At the r2SCAN level, the O atom (of those within 4 Å) whose 1s level changes most at an O vacancy holding one H (charge +1) in amorphous InGaZnO4 (remark: such values missed their lab check; a learned potential made the glass; some sites aren't minima in HSE06; some sites include a lasting rearrangement of the glass) shows a size of the quadrupole coupling C_Q of ¹⁷O (mean over the 4 sites where it's bonded to 1 In, 1 Ga and 2 Zn) of 1.85 MHz and an average absolute ¹⁷O quadrupole coupling constant C_Q for the 3 sites where O is bonded to 1 In and 3 Zn of 2.44 MHz.